DFT results

compound  symmetry  system  functional  result
Hf1 O4 Sn1  Pmn2$_1$, no. 31  uniaxially strained by +2% along [001]  DFT-LDA  theoretical bandgap energy 2.1 eV
Br2 Cl4 Hf3  P3m1, no. 156  (0001) biaxial strain, ε = -0.75%  r2SCAN+D3(BJ)  conduction-band effective mass 0.58 m_e